DFT results

Crystal & System & Theory & Remark & Result \\
\hline
crystalline Ti3VC4 on amorphous HfO2 with 7 O/nm² between them & - & r2SCAN & a learned potential made the glass; this method failed its lab check & Φm,eff 3.926 eV \\
Ag(111)–ScB₂(101̄1) (aluminium diboride type) interface & - & r²SCAN+rVV10 & - & work of separation W_sep 2.05 J/m^2; effective work of adhesion min(W_sep, 2γ_metal) 2.05 J/m^2; contact angle 49 deg; interfacial separation 2.24 Å \\
HfC(100) (Fm3̄m)/ScN(100) (Fm3̄m) interface & - & r²SCAN+rVV10 & - & shortest interatomic distance across the interface 2.26 Å; interfacial dipole 0.74 eV \\
ScAl₃(110) (Pm3̄m)/Sc₄C₃(110) (I4̄3d) interface & - & r²SCAN+rVV10 & - & shortest interatomic distance across the interface 1.94 Å \\
R3m NiS(02-21) on Fd-3m Ge(110) & - & r²SCAN+rVV10 with HSE06 band edges & this method failed a lab check: a barrier's change between two metals on one substrate & n-SBH 0.74 eV; p-SBH -0.07 eV \\
BaGe on GaP(001) & - & r2SCAN & - & interface energy per unit area -0.13 J/m^2 \\
interface of Al₀.₅Ga₀.₅As with AlAs on a (001) In₀.₀₆₂₅Al₀.₉₃₇₅P substrate & - & HSE06 with spin–orbit coupling & - & conduction band step from Al₀.₅Ga₀.₅As to AlAs -0.275 eV; valence band step from AlAs to Al₀.₅Ga₀.₅As 0.302 eV; calculated Eg(Al₀.₅Ga₀.₅As) 1.684 eV; calculated Eg(AlAs) 1.711 eV \\
Ga₂O₃(011̄2) (R3̄c)/InGaN₂(010) (Pmc2₁) [wurtzite (10-10)] heterostructure & - & r²SCAN+rVV10 with HSE06 band edges & - & valence band step from InGaN₂ to Ga₂O₃ -2.15 eV; conduction band step from InGaN₂ to Ga₂O₃ 0.89 eV \\
P-1 CaGe2O5(010) on P21 Te2O5(001) & - & r²SCAN+rVV10 with HSE06 band edges & - & valence band step from Te₂O₅ to CaGe₂O₅ -0.80 eV; conduction band step from Te₂O₅ to CaGe₂O₅ 0.54 eV \\
silicon substituted for aluminum or gallium at the interface between Al₀.₅Ga₀.₅As and the GaAs(001) substrate & 1.56 × 10¹⁴ atoms per square centimeter & r2SCAN & - & substitutional impurity energy on the gallium site in the bulk region of GaAs, referenced to the principal interface site -0.01 eV; energy with respect to the principal interfacial site when replacing Ga in the eighth atomic plane of GaAs 0.00 eV; energy on the Ga site in the fourth atomic layer of GaAs relative to the main interface site 0.00 eV; energy for Ga-site substitution in the second GaAs atomic layer with respect to the main interfacial site 0.00 eV; energy change on moving the impurity from the main interface site to the Ga site in the first atomic layer of Al₀.₅Ga₀.₅As 0.02 eV; energy change on moving the impurity from the main interface site to the Al site in the first atomic layer of Al₀.₅Ga₀.₅As 0.00 eV \\
S in place of Si at the interface of Ti5Si3(0001) on Si(111) & 1.95×10¹⁴ per cm² & r2SCAN & another sort of site lies lower; a lone dopant may differ; an idealized interface; this method failed its lab check & Schottky barrier height change for electrons relative to the clean interface -0.04 eV \\
TbVO₄(110) (I4₁/amd)/Cu₂O(111) (Pn3̄m) heterostructure & - & r²SCAN+rVV10 with HSE06 band edges & 4f levels left out & valence band step from Cu₂O to TbVO₄ -3.11 eV; conduction band step from Cu₂O to TbVO₄ -0.60 eV \\
O as an interstitial at the interface of TiSi(010) on Si(110) & 1.59×10¹⁴ per cm² & HSE06 & a nearly equal site gives another shift; the contact is strongly strained; an idealized interface; the same calculation in r2SCAN failed its lab check & E(interstitial in Si interior) − E(main interface site) 0.45 eV; energy change on moving from the main interface site to an interstitial site in the interface 0.00 eV; energy of an interstitial in bulk TiSi relative to the main interface site 1.93 eV \\
NiAl on Ge(001) & - & r²SCAN with HSE06 band edges & this method failed its lab check & n-SBH 0.55 eV; p-SBH 0.10 eV \\
V on InP(110) & - & r²SCAN with HSE06 band edges & this method failed a lab check: a barrier's change between two contacts on one III–V crystal; this method failed a lab check: a barrier's change between two nitrides or other such compounds on Si or Ge & n-SBH 0.28 eV; p-SBH 1.05 eV \\
Pm-3m AuZn(100) on I4/mmm Sr2TiO4(001) & - & r²SCAN+rVV10 & this method failed a lab check: work of separation & work of separation W_sep 1.25 J/m^2 \\